Calculated properties

formula & symmetry & functional & result \\
\hline
Ga5MnU & #123 & DFT (r2SCAN) & nearest-neighbour Mn–Ga distance 2.55 angstrom; shortest Ga–Ga distance 2.69 angstrom; nearest-neighbour U–Ga distance 3.00 angstrom \\
RhClF8 & #2 & r2SCAN+rVV10 & V_zz(Cl) -75.4 ×10²¹ V/m²; (V_xx − V_yy)/V_zz at the Cl site 0.20; magnitude of the Cl quadrupole coupling constant 149 MHz; highest Cl NQR frequency 75.0 MHz \\
Ga12PdLu4 & #229 & DFT (r2SCAN) & average Bader volume of Lu 15.1 Å^3; average Bader volume of Pd 20.1 Å^3; average Bader volume of Ga 18.5 Å^3 \\
Tl2Sr3Br8 & C2/m & r2SCAN+rVV10 & effective mass of electrons 0.54 m0 \\
SrBa2Ge2 & #15 & DFT (r2SCAN) & C11 50.1 GPa; C12 18.6 GPa; C13 12.0 GPa; C22 25.4 GPa; C23 24.2 GPa; C33 40.8 GPa \\
Zn4Pd3Ni & #139 & DFT (r2SCAN) & density of electronic states at ε_F 0.33 per eV per atom \\
WZrO4 & #141 & r2SCAN+U & effective mass of conduction electrons within the a–b plane 1.1 m0; electron effective mass along c 2.3 m0 \\
Hf3IrGa3 & Cmcm & DFT (r2SCAN) & reflectance at 450 nm 45 %; reflectance at 550 nm 50 %; reflectance at 633 nm 55 %; reflectance at 650 nm 55 % \\
Cr13W3 & #38 & hybrid DFT (HSE06) & computed energy band gap 0.00 eV \\
Tl2UBr6 & P-1 & r2SCAN+rVV10 & magnetisation μ_0M 0.076 T \\
Zn9Au4La & #140 & DFT (r2SCAN) & average Bader volume of La 23.6 Å^3; average Bader volume of Au 22.5 Å^3; average Bader volume of Zn 13.4 Å^3 \\
LiBrF4 & C2/c & DFT (r2SCAN) & effective mass of electrons 2.10 m0 \\
GaZn2AuLa & #44 & DFT (r2SCAN) & atomic volume 20.1 Å^3/atom \\
CoBaTe2O8 & #12 & hybrid DFT (HSE06) & computed min. direct gap 2.53 eV; bandgap calculated with spin–orbit coupling (SOC) 2.53 eV \\
AgSeCl5 & #15 & r2SCAN+rVV10 & hole mass 2° off the ab-plane normal 0.63 m0; m* of holes at 2° from the a-axis 1.7 m0 \\
Bi3Au8Sr & #160 & DFT (r2SCAN) & imaginary part of the dielectric constant due to interband transitions at 0.5 eV 63; imaginary part of the dielectric constant due to interband transitions at 0.75 eV 47; imaginary part of the dielectric constant due to interband transitions at 1 eV 36; imaginary part of the dielectric constant due to interband transitions at 1.25 eV 35; imaginary part of the dielectric constant due to interband transitions at 1.5 eV 30; imaginary part of the dielectric constant due to interband transitions at 2 eV 27 \\
La8Te4SeS3 & #166 & r2SCAN+rVV10 & lanthanum 5d density of states at the Fermi energy per eV per lanthanum atom 0.46; lanthanum 4f density of states at the Fermi energy per eV per lanthanum atom 0.10; tellurium 5s density of states at the Fermi energy per eV per tellurium atom 0.002; tellurium 5p density of states at the Fermi energy per eV per tellurium atom 0.045; selenium 4p density of states at the Fermi energy per eV per selenium atom 0.029; sulfur 3p density of states at the Fermi energy per eV per sulfur atom 0.024 \\
lanthanum ditelluride & #28 & r2SCAN+rVV10 & reflectance at 450 nm 34 %; reflectance at 550 nm 31 %; reflectance at 633 nm 34 %; reflectance at 650 nm 36 % \\
CuTi2O10P2 & #14 & DFT (r2SCAN) & electron effective mass along c 1.6 m0; effective mass of electrons along the crystallographic b axis 7.3 m0 \\
CsPuGeSe3 & P21/m & r2SCAN+rVV10 & effective mass of electrons 0.47 m0 \\
RbNaMgO2 & C2/c & DFT (r2SCAN) & magnitude of the Na quadrupole coupling constant 5.80 MHz; highest Na NQR frequency 2.96 MHz; V_zz(Mg) -2.26 ×10²¹ V/m²; (V_xx − V_yy)/V_zz at the Mg site 0.38; magnitude of the Mg quadrupole coupling constant 10.9 MHz; highest Mg NQR frequency 3.18 MHz \\
ScCs5O4 & #59 & r2SCAN+rVV10 shifted to the HSE06 gap & long-wavelength index of refraction 1.83; high-frequency dielectric constant 3.34; refractive index n (λ = 589 nm) 1.87; Δn(λ → ∞) 0.029; birefringence value (Δn) at λ = 589 nm 0.037; Abbe number 26 \\
Ni3Cs4O6 & #2 & r2SCAN+U & N_V (300 K) 2.5e+20 cm⁻³; spacing between the uppermost valence band and the next one of like spin 0.26 eV; separation of the valence-band edges of the two spin channels 0.01 eV \\
CdYCsS3 & #63 & r2SCAN+rVV10 & valence-band separation E_v1 − E_v2 0.00 eV \\
Na3Sc3RhO8 & R-3m & DFT (r2SCAN) & computed min. direct gap 0.19 eV \\
Fe2Pt3Cu2 & Cmmm & DFT (r2SCAN) & magnetic moment 1.04 μB per atom \\
AuPt4Y2Si3 & #115 & DFT (r2SCAN) & yttrium 4d density of states at the Fermi energy per eV per yttrium atom 0.80; platinum 5d density of states at the Fermi energy per eV per platinum atom 0.44; gold 5d density of states at the Fermi energy per eV per gold atom 0.15; silicon 3p density of states at the Fermi energy per eV per silicon atom 0.49 \\
NaBiTe2 & R-3m & r2SCAN+rVV10 & nearest-neighbour Bi–Te distance 3.14 angstrom; nearest-neighbour Na–Te distance 3.23 angstrom \\
Al2InPdSc4 & #166 & DFT (r2SCAN) & average Bader volume of Sc 12.3 Å^3; average Bader volume of Pd 28.1 Å^3; average Bader volume of In 29.5 Å^3; average Bader volume of Al 26.1 Å^3 \\
Cr4CdCuSe8 & #216 & DFT (r2SCAN) & magnetic moment 0.80 μB per atom \\
RhMgLa2Sr & #123 & DFT (r2SCAN) & reflectance at 450 nm 46 %; reflectance at 550 nm 57 %; reflectance at 633 nm 55 %; reflectance at 650 nm 56 % \\
Ba3SeS2 & #164 & r2SCAN+rVV10 & 5p orbital population per Ba atom (occupied states) 6.0; VBM-referenced center of mass of the occupied Ba 5p partial DOS -11.72 eV; 4p orbital population per Se atom (occupied states) 5.5; VBM-referenced center of mass of the occupied Se 4p partial DOS -0.66 eV; 3p orbital population per S atom (occupied states) 5.5; VBM-referenced center of mass of the occupied S 3p partial DOS -0.92 eV \\